Crystal  Space group  Functional  Volume [Å³ per atom]
TiCuZnIn  F-43m, #216  optB88-vdW  16.1
ordered CuS0.5Te0.5  R3m, #160  BEEF-vdW  21.8
Y3Pd2Ga  P4/mmm, #123  hybrid DFT (HSE06)  22.1
NiAl2S4  C2/m, #12  BEEF-vdW  20.4